Computed values

crystal; space group; system; method; remark; result
monoclinic BiSb3SeTe5; Cm, #8; -; MACE-MPA-0+D3(BJ) (machine-learned potential); without LO-TO splitting; highest Γ-point phonon frequency 173 1/cm
tetragonal NbZrC2; P4/mmm, #123; -; DFT (PBEsol); -; lowest zone-center optical phonon frequency (negative if imaginary) 221.3 1/cm
HfMoCN; P3m1; -; SCAN; doubtful: it includes the strain energy of another functional's geometry; formation energy -0.55 eV/atom
Sn3SiO8; Immm; -; RPBE; -; mh* (harmonic average over directions) 1.473 m0
rhombohedral AgGaOTe; R3m, #160; at 2 GPa; PET-OMat-S (machine-learned potential); -; atomic volume 18.7 Å³/atom
Re2Se3Te; -; two-dimensional crystal; DFT (PBEsol); doubtful; vacuum work function 4.04 eV
In2Ge2O5; P-3m1; -; rev-vdW-DF2; -; mh* (harmonic average over directions) 1.238 m0
monoclinic In3Ag5O4; C2/m, #12; -; r²SCAN+rVV10; -; DOS within ~0.4 eV of EF 0.201 states/eV per atom